When orthorhombic ordered MoS₀.₅Te₁.₅ (Imm2) is calculated with optB88-vdW, the hole effective mass (harmonic mean over directions) is 0.999 m0. We ran r2SCAN meta-GGA on orthorhombic Sr₂BiTaO₆ (Pmm2) (6 GPa) (remark: doubtful) and found that its hole effective mass (harmonic mean over directions) is 1.124 m0. When InAl2P2As (P3m1) (+3.38% shear strain between [1-100] and [11-20]) is calculated with DFT-LDA, the hole effective mass (harmonic mean over directions) is 0.215 m0, the E_strain is 3.510 meV per atom and the shearing stress is 1.489 GPa. We ran r²SCAN+rVV10 on monoclinic TaVO₅ (P2₁/m) (1.5 GPa) and found that its hole effective mass (harmonic mean over directions) is 2.429 m0. We ran DFT (PBE) on hexagonal Cs₃Cl₂Br (P-6m2) (remark: doubtful) and found that its hole effective mass (harmonic mean over directions) is 4.325 m0. When tetragonal Ti₂SiN₄ (I-42d) is calculated with DFT (PBE), the hole effective mass (harmonic mean over directions) is 1.252 m0. We ran AM05 on tetragonal BaTiO₃ (I4/m) ((001) in-plane biaxial strain of +2%) (remark: doubtful) and found that its hole effective mass (harmonic mean over directions) is 2.420 m0. When orthorhombic WHfSi₂O₈ (Imm2) is calculated with r2SCAN meta-GGA (remark: doubtful), the hole effective mass (harmonic mean over directions) is 3.285 m0. When a 2D sheet of ordered InCl₀.₅Br₀.₅ is calculated with DFT (PBEsol), the hole effective mass (harmonic mean over directions) is 0.550 m0. When tetragonal MgSnS₂ (P4/nmm) (6 GPa) is calculated with DFT-LDA (remark: doubtful: the gap is so narrow that the bands may be inverted), the hole effective mass (harmonic mean over directions) is 0.644 m0. We ran rev-vdW-DF2 on cubic ZrI₄ (P-43m) ((001) in-plane biaxial strain of +1%) (remark: doubtful) and found that its hole effective mass (harmonic mean over directions) is 1.249 m0. We ran DFT-LDA on tetragonal ordered PbZr₀.₅Ti₀.₅O₃ (P4/mmm) (12 GPa) and found that its hole effective mass (harmonic mean over directions) is 0.363 m0. We ran DFT-LDA on orthorhombic KScZr₂O₆ (Amm2) and found that its hole effective mass (harmonic mean over directions) is 1.792 m0. When tetragonal KLaSn₂O₆ (P4/mmm) is calculated with vdW-DF-cx (remark: doubtful), the hole effective mass (harmonic mean over directions) is 2.381 m0. When trigonal HfSnS₄ (P-3m1) (ε_[11-20] = +1.6%, uniaxial) is calculated with r²SCAN+D3(BJ) (remark: doubtful), the hole effective mass (harmonic mean over directions) is 0.914 m0. When monoclinic ordered Mg₁.₅Zn₁.₅Al₂N₄ (C2) (ε_[010] = +1.5%, uniaxial) is calculated with r2SCAN meta-GGA (remark: doubtful), the hole effective mass (harmonic mean over directions) is 1.180 m0. We ran PBE+D3(BJ) on trigonal ordered In₀.₂₅Ga₀.₇₅Se₀.₅S₀.₅ (P3m1) (ε_[11-20] = -1%, uniaxial) and found that its hole effective mass (harmonic mean over directions) is 0.314 m0, its E_strain is 0.675 meV per atom and its σ_uniaxial (tensile > 0) is -0.835 GPa. When LaPb2TaO6 (C2/m) (+2.4% biaxial strain in the (001) plane, other dimensions held) is calculated with DFT (PBEsol), the hole effective mass (harmonic mean over directions) is 0.863 m0, the E_strain is 13.09 meV per atom and the mean in-plane normal stress in the tension-positive convention is 5.795 GPa. We ran DFT (PBE) on orthorhombic KFeHf₂O₆ (Amm2) (remark: doubtful) and found that its hole effective mass (harmonic mean over directions) is 2.006 m0. We ran DFT (PBEsol) on AlBN2 (P3m1) (at 4 GPa) and found that its hole effective mass (harmonic mean over directions) is 0.848 m0. We ran DFT (PBE) on 4H-SiC (P63mc) (-0.5% biaxial strain in the (10-10) plane) and found that its hole effective mass (harmonic mean over directions) is 0.630 m0. When unstrained SiC (4H, P63mc) is measured, the hole mass is 1 m_e (300 K). We ran DFT (PBE) on ZnWO4 (P2/c) (+2% uniaxial strain along [010], other dimensions held) (remark: doubtful) and found that its hole effective mass (harmonic mean over directions) is 2.411 m0. When rhombohedral PbCdTe₂ (R3m) is calculated with DFT (PBE), the hole effective mass (harmonic mean over directions) is 0.574 m0. When trigonal ordered Cd₀.₂₅Zn₀.₇₅Te (P3m1) is calculated with r2SCAN meta-GGA, the hole effective mass (harmonic mean over directions) is 0.308 m0.